According to r2SCAN+rVV10, the reaction Al* + 3 F* + 2 CO(g) → Al vacancy + AlF3(CO)2(g) at a top Al atom (originally bonded to 3 F and 3 O) on fluorinated α-Al2O3(0001) with 10.2×10¹⁴ F/cm² (rebuilt surface geometry, in-plane cell area 1.37 nm²) (remark: not checked against measurements; the starting site has a lower form; the surface has many rebuilt forms, and lower ones may exist) has an overall reaction energy, normalized per atom removed of 3.56 eV.
According to HSE06-D3(BJ)//r2SCAN+rVV10, the etch reaction LaF3(s) + 2 HBr(g) → LaFBr2(g) + 2 HF(g) of LaF3(s) (P-3c1) (remark: only r2SCAN+rVV10 has a lab check's verdict) has an overall reaction energy, normalized per atom removed of 4.17 eV.
At the ωB97M-V//r2SCAN+rVV10 level, the reaction Hf* + 4 F* + 4 HCOOH(g) → Hf vacancy + Hf(HCOO)4(g) + 4 HF(g) at a top Hf atom (originally bonded to 6 F) on amorphous HfF4 (A = 1.39 nm² per surface cell) (remark: r2SCAN+rVV10 missed its lab check on which materials etch; one site of one small amorphous model) shows an overall reaction energy, normalized per atom removed of 3.54 eV.
At the ωB97M-V//r2SCAN+rVV10 level, the reaction Al* + 3 F* + 2 CH4(g) → Al vacancy + AlF(CH3)2(g) + 2 HF(g) at a top Al atom (originally bonded to 5 F) on α-AlF3(11-20) slab (A = 1.39 nm² per surface cell) (remark: r2SCAN+rVV10 missed its lab check on which materials etch) shows an overall reaction energy, normalized per atom removed of 7.73 eV.
At the ωB97M-V//r2SCAN+rVV10 level, the reaction Hf* + 4 F* + 2 NH3(g) → Hf vacancy + HfF4(NH3)2(g) at a top Hf atom (originally bonded to 6 F) on (100) HfF4 (A = 1.52 nm² per surface cell) (remark: not checked against measurements) shows an overall reaction energy, normalized per atom removed of 1.66 eV.
At the RPBE//r2SCAN+rVV10 level, the reaction Hf* + 4 Cl* + 2 PMe3(g) → Hf vacancy + HfCl4(PMe3)2(g) at a top Hf atom (originally bonded to 4 O and 3 Cl) on Cl-covered monoclinic HfO2(-111), 9.2 Cl atoms/nm² (A = 1.31 nm² per surface cell) (remark: not checked against measurements; includes the strain of a crowded layer; may include a rearrangement of the surface) shows an overall reaction energy, normalized per atom removed of -3.27 eV.
According to rev-vdW-DF2//r2SCAN+rVV10, the reaction Al* + 3 F* + 3 Si(CH3)3(OCH3)(g) → Al vacancy + Al(OCH3)3(g) + 3 SiF(CH3)3(g) at a top Al atom (originally bonded to 4 F and 2 O) on amorphous AlOF (rebuilt surface geometry, in-plane cell area 1.39 nm²) (remark: r2SCAN+rVV10 missed its lab check on which materials etch; one site of one small amorphous model) has an overall reaction energy, normalized per atom removed of 4.65 eV.
According to ωB97M-V//r2SCAN+rVV10, the reaction Zn* + 2 HCl(g) + N2H4(g) → Zn vacancy holding 2 H + ZnCl2(N2H4)(g) at a top Zn atom (originally bonded to 3 O) on clean (10-10)-oriented slab of wurtzite ZnO (A = 1.34 nm² per surface cell) (remark: not checked against measurements) has an overall reaction energy, normalized per atom removed of -2.24 eV.
At the HSE06-D3(BJ)//r2SCAN+rVV10 level, the etch reaction NiCl2(s) + 2 H(Me2amd)(g) → Ni(Me2amd)2(g) + 2 HCl(g) (Me2amd = N,N'-dimethylacetamidinate) of NiCl2(s) (R-3m) (remark: only r2SCAN+rVV10 has a lab check's verdict) shows an overall reaction energy, normalized per atom removed of 3.13 eV.
At the HSE06-D3(BJ)//r2SCAN+rVV10 level, the reaction In* + 3 F* + 2 CH4(g) → In vacancy + InF(CH3)2(g) + 2 HF(g) at a top In atom (originally bonded to 6 F) on (01-12) InF3 (A = 1.17 nm² per surface cell) (remark: r2SCAN+rVV10 missed its lab check on which materials etch) shows an overall reaction energy, normalized per atom removed of 5.95 eV.
According to RPBE//r2SCAN+rVV10, the etch reaction Cu(s) + Hacac(g) → Cu(acac)(g) + 0.5 H2(g) of Cu (bulk) (Fm-3m) (remark: only r2SCAN+rVV10 has a lab check's verdict) has an overall reaction energy, normalized per atom removed of 1.93 eV.
According to ωB97M-V//r2SCAN+rVV10, the reaction Ga* + 3 F* + 2 Ga(NMe2)3(g) → Ga vacancy + 3 GaF(NMe2)2(g) at a top Ga atom (originally bonded to 3 F and 2 O) on β-Ga2O3(010) slab with a fluorinated surface holding 11.6 F per nm² (A = 1.37 nm² per surface cell) (remark: r2SCAN+rVV10 missed its lab check on which materials etch; the surface is metastable, as it has a lower form) has an overall reaction energy, normalized per atom removed of 4.23 eV.